Computed values

We ran r2SCAN meta-GGA on intermetallic Y$_2$NiPt$_3$Al$_4$ (No. 115) and found that its ρλ along the worst axis is 29.4 ×10⁻¹⁶ Ω m².

When In$_{15}$SnO$_{24}$ (indium tin oxide) (No. 148) is calculated with r2SCAN meta-GGA, the ρλ along the worst axis is 84.0 ×10⁻¹⁶ Ω m².

We ran r2SCAN meta-GGA on Pd$_{14}$AuSb (palladium gold antimonide) (No. 38) and found that its ρλ along the worst axis is 19.4 ×10⁻¹⁶ Ω m² and its spin polarization of the current is 8 %.

We ran r2SCAN meta-GGA on Sr$_2$ZnSi (strontium zinc silicide) (No. 11) and found that its ρλ along the worst axis is 591 ×10⁻¹⁶ Ω m².

We ran r2SCAN meta-GGA on YRh$_6$Ge$_4$ (yttrium rhodium germanide) (No. 187) and found that its ρλ along the worst axis is 24.6 ×10⁻¹⁶ Ω m².

We ran r2SCAN meta-GGA on In$_{12}$GeBi$_3$ (No. 123) and found that its ρλ along the worst axis is 11.2 ×10⁻¹⁶ Ω m².

When Cu$_4$Sn$_2$S$_5$ (copper tin sulfide) (No. 166) is calculated with r2SCAN meta-GGA, the ρλ along the worst axis is 46.9 ×10⁻¹⁶ Ω m².

When La4CAs (C2/c) is calculated with r2SCAN meta-GGA, the ρλ along the worst axis is 51.7 ×10⁻¹⁶ Ω m² and the spin polarization of the current is 17 %.

When TaPd7Pt4 (P-1) is calculated with r2SCAN meta-GGA, the ρλ along the worst axis is 15.4 ×10⁻¹⁶ Ω m².

When intermetallic Gd$_5$Rh$_3$ (No. 193) is calculated with r2SCAN meta-GGA, the ρλ along the worst axis is 39.8 ×10⁻¹⁶ Ω m² and the spin polarization of the current is 6 %.

We ran r2SCAN meta-GGA on intermetallic ScV$_2$Ga$_4$ (No. 139) and found that its ρλ along the worst axis is 48.3 ×10⁻¹⁶ Ω m².

We ran r2SCAN meta-GGA on ScNbAs (Pnma) and found that its ρλ along the worst axis is 38.1 ×10⁻¹⁶ Ω m².

When Ti3Ni12Zn (P4/mmm) is calculated with r2SCAN meta-GGA, the ρλ along the worst axis is 98.8 ×10⁻¹⁶ Ω m² and the spin polarization of the current is 2 %.

We ran r2SCAN meta-GGA on ordered Sr$_{0.75}$Ca$_{0.25}$Al$_2$ (No. 156) and found that its ρλ along the worst axis is 20.0 ×10⁻¹⁶ Ω m².

When intermetallic Ag$_5$Zn$_2$ (No. 15) is calculated with r2SCAN meta-GGA, the ρλ along the worst axis is 15.2 ×10⁻¹⁶ Ω m².

When intermetallic Mn$_2$RhCu (No. 25) is calculated with r2SCAN meta-GGA, the ρλ along the worst axis is 35.7 ×10⁻¹⁶ Ω m² and the spin polarization of the current is 32 %.

When Sr$_2$BiZrO$_6$ (strontium bismuth zirconium oxide) (No. 14) is calculated with r2SCAN meta-GGA, the ρλ along the worst axis is 33.0 ×10⁻¹⁶ Ω m².

We ran r2SCAN meta-GGA on TiPdB (titanium palladium boride) (No. 63) and found that its ρλ along the worst axis is 40.2 ×10⁻¹⁶ Ω m².

We ran r2SCAN meta-GGA on intermetallic Mg$_5$InAl (No. 123) and found that its ρλ along the worst axis is 14.1 ×10⁻¹⁶ Ω m².

We ran r2SCAN meta-GGA on Ni2Zn2Ga (C2/m) and found that its ρλ along the worst axis is 17.0 ×10⁻¹⁶ Ω m².

When ScFe$_2$B$_6$ (scandium iron boride) (No. 71) is calculated with r2SCAN meta-GGA, the ρλ along the worst axis is 34.7 ×10⁻¹⁶ Ω m².

When AuSc$_4$N$_3$ (gold scandium nitride) (No. 194) is calculated with r2SCAN meta-GGA, the ρλ along the worst axis is 48.0 ×10⁻¹⁶ Ω m² and the spin polarization of the current is 1 %.

When intermetallic Sc$_8$RuIr$_2$ (No. 12) is calculated with r2SCAN meta-GGA, the ρλ along the worst axis is 36.6 ×10⁻¹⁶ Ω m².

We ran r2SCAN meta-GGA on Hf$_2$Ti$_4$Ge$_3$C$_3$ (No. 15) and found that its ρλ along the worst axis is 26.2 ×10⁻¹⁶ Ω m².

When intermetallic ZrCo$_8$Zn$_3$ (No. 156) is calculated with r2SCAN meta-GGA, the ρλ along the worst axis is 14.2 ×10⁻¹⁶ Ω m² and the spin polarization of the current is 34 %.

We ran r2SCAN meta-GGA on orthorhombic YMn2GaC (Cmcm) and found that its ρλ along the worst axis is 70.5 ×10⁻¹⁶ Ω m².

When Ba$_2$CuTaS$_5$ (barium copper tantalum sulfide) (No. 36) is calculated with r2SCAN meta-GGA, the ρλ along the worst axis is 616 ×10⁻¹⁶ Ω m².

When Sr$_2$Ni$_5$Si$_4$ (strontium nickel silicide) (No. 12) is calculated with r2SCAN meta-GGA, the ρλ along the worst axis is 53.1 ×10⁻¹⁶ Ω m².

We ran r2SCAN meta-GGA on intermetallic ZrPtGa$_2$ (No. 63) and found that its ρλ along the worst axis is 25.2 ×10⁻¹⁶ Ω m².

When SrW$_6$S$_8$ (strontium tungsten sulfide) (No. 148) is calculated with r2SCAN meta-GGA, the ρλ along the worst axis is 50.4 ×10⁻¹⁶ Ω m².

When FrHg3F9 (P6/mmm) is calculated with r2SCAN meta-GGA, the ρλ along the worst axis is 34.5 ×10⁻¹⁶ Ω m².

When intermetallic Rh$_2$InSn (No. 123) is calculated with r2SCAN meta-GGA, the ρλ along the worst axis is 15.2 ×10⁻¹⁶ Ω m².